Computed values

Task: estimate the PBEsol result for GaInCu2Se2S2 (Fmm2) (under uniaxial strain of -1.5% in the [010] direction).
Answer: energy relative to the unstrained cell 1.412 meV/atom and uniaxial stress, positive in tension -1.431 GPa

Q: What does PET-MAD-S 1.6 (machine-learned potential) give for SrPtGe3 (strontium platinum germanide) (I4mm) (under uniaxial strain of +2.4% in the [001] direction)?
A: The energy relative to the unstrained cell is 3.515 meV/atom and the uniaxial stress, positive in tension is 2.269 GPa.

Q: What does LDA give for Mg2Be2Se3Te (R3m) (under uniaxial strain of +2% in the [1-100] direction)?
A: The energy relative to the unstrained cell is 1.806 meV/atom and the uniaxial stress, positive in tension is 1.306 GPa.

Q: What does HSE06 give for Ga2In3P2Sb3 (R3m) (under uniaxial strain of +0.5% in the [0001] direction)?
A: The energy relative to the unstrained cell is 0.223 meV/atom and the uniaxial stress, positive in tension is 0.496 GPa.